compound, symmetry, theory, result
Zr4W2Ga3C3, "C2/c, No. 15", r²SCAN, mean Bader basin volume (Zr) 13.5 Å³; mean Bader basin volume (W) 15.9 Å³; mean Bader basin volume (Ga) 20.4 Å³; mean Bader basin volume (C) 12.1 Å³
CdNiRhF6, "P-31c, No. 163", r2SCAN+U, magnetisation 0.099 T
PdPtZn, "Cmcm, No. 63", r²SCAN, reflectance (450 nm) 55 %; reflectance (550 nm) 59 %; reflectance (633 nm) 62 %; reflectance (650 nm) 62 %
BaSrAmSbO6, "P-1, No. 2", r²SCAN, nearest neighbours (Sb–O) 1.99 Å; nearest neighbours (Am–O) 2.29 Å; nearest neighbours (Sr–O) 2.59 Å; nearest neighbours (Ba–O) 2.70 Å
Ra2Cu2O3, "C2/m, No. 12", r²SCAN, field gradient Vzz (Ra) 37.0 ×10²¹ V/m²; field gradient's asymmetry (Ra) 0.12; field gradient Vzz (Cu) -9.56 ×10²¹ V/m²; field gradient's asymmetry (Cu) 0.13; quadrupole coupling size (Cu) 50.9 MHz; highest NQR line (Cu) 25.5 MHz
C22H28N2O4, P-1, r2SCAN+rVV10, mean Bader basin volume (C) 9.3 Å³; mean Bader basin volume (H) 6.4 Å³; mean Bader basin volume (O) 14.1 Å³; mean Bader basin volume (N) 15.0 Å³
BiAlS3, Ama2, r2SCAN+rVV10, field gradient Vzz (Bi) -3.21 ×10²¹ V/m²; field gradient's asymmetry (Bi) 0.53; quadrupole coupling size (Bi) 32.7 MHz; highest NQR line (Bi) 5.33 MHz; field gradient Vzz (Al) -2.14 ×10²¹ V/m²; field gradient's asymmetry (Al) 0.64
BiCuO(AsO4), P-1, r²SCAN, hole mass (at 17° from b) 12 m_e; hole mass (at 6° from [10−1]) 16 m_e; hole mass (at 20° from [111]) 25 m_e